First-principles data

[HSE06] monoclinic yttrium hafnate (C2/m, #12): crystal density = 6.030 g/cc, avg. NN distance r_NN = 2.013 Å, unit-cell parameter a = 6.855 Å, lattice constant b = 9.520 Å, cell parameter along the c axis = 5.546 Å, conventional unit-cell parameter β = 100.2 °